monoclinic CsRuO4(O2)Cl in #4 by r²SCAN -> volumetric mass density 3.40 g/cc, E_hull (compound itself excluded from the hull) 28 meV per atom, E_coh 3.70 eV atom⁻¹
Fe2Al2Ge in I4/mmm by r²SCAN -> volumetric mass density 6.31 g/cc, E_hull (compound itself excluded from the hull) 156 meV per atom, E_coh 4.12 eV atom⁻¹, Fermi-level density of states 0.28 per eV per atom